DFT results

compound; symmetry; theory; volume-specific absorption cross-section σ_abs/V of a small sphere in H₂O (400–700 nm) [μm²/μm³]; volume-specific absorption cross-section σ_abs/V of a small sphere in H₂O (700–1350 nm) [μm²/μm³]
YMg11Al; C2/m; r2SCAN meta-GGA; 8.6; 2.4
TaIr2Zn; Pmmm; r2SCAN meta-GGA; 10; 5.0
RuCuZn2; Fm-3m; r2SCAN meta-GGA; 20; 6.3
CoInAs; Pmn21; r2SCAN meta-GGA; 10; 3.6
Sc2Rh2Ga; Immm; r2SCAN meta-GGA; 13; 6.2
Sc3Ir4P4; Immm; r2SCAN meta-GGA; 9.9; 5.9
Y4Sn2N; I4/mmm; r2SCAN meta-GGA; 17; 6.4
La8PtAu2; C2/m; r2SCAN meta-GGA; 20; 3.8
BaAgZn2; Pmmn; r2SCAN meta-GGA; 30; 4.5
Zr5CuZn4; P4/mmm; r2SCAN meta-GGA; 14; 5.0
BaPtBi2; Cmcm; r2SCAN+rVV10; 20; 7.3
BaNi4Sb2; R-3m; r2SCAN meta-GGA; 25; 6.6
Ni2Ga; P63/mmc; r2SCAN meta-GGA; 25; 4.9
CaIn5O8; F-43m; r2SCAN meta-GGA; 5.3; 16
Ti2IrCu; P4/mmm; r2SCAN meta-GGA; 13; 5.1
YScAl2; Fm-3m; r2SCAN meta-GGA; 13; 3.0